DFT results

As in place of one N atom in the top plane of the TiN(100) surface, As relaxes off the site; rev-vdW-DF2; vertical position of As above the clean surface's outermost atoms 1.26 angstrom; Δr(As) relative to the lattice site 1.26 angstrom; minimum As–Ti interatomic distance 2.61 angstrom; net Bader charge of As -1.19 e; largest shift in a host atom's position 0.13 angstrom
single As-for-Co substitution in the surface plane of CoSi2(110) with mixed Co/Si termination; rev-vdW-DF2; vertical position of As above the clean surface's outermost atoms 0.45 angstrom; Δr(As) relative to the lattice site 0.45 angstrom; minimum As–Si interatomic distance 2.65 angstrom; net Bader charge of As -0.55 e; largest shift in a host atom's position 0.36 angstrom
As substituting for one Mo atom at a depth of 1.2 Å in Si-terminated hexagonal MoSi2(10-11), As relaxes off the site; rev-vdW-DF2 (remark: a host atom moved far off its site; metastable, as the impurity lies lower away from the site); vertical position of As above the clean surface's outermost atoms 0.70 angstrom; Δr(As) relative to the lattice site 1.97 angstrom; minimum As–Si interatomic distance 2.41 angstrom; net Bader charge of As -0.48 e; largest shift in a host atom's position 1.36 angstrom
As in place of one Ti atom in the top plane of the Si/Ti-terminated C54-TiSi2(131) surface, axes a < b < c; rev-vdW-DF2 (remark: metastable, as the impurity lies lower away from the site); vertical position of As above the clean surface's outermost atoms -0.16 angstrom; Δr(As) relative to the lattice site 0.40 angstrom; minimum As–Si interatomic distance 2.48 angstrom; minimum As–Ti interatomic distance 2.86 angstrom; net Bader charge of As -0.46 e; largest shift in a host atom's position 0.41 angstrom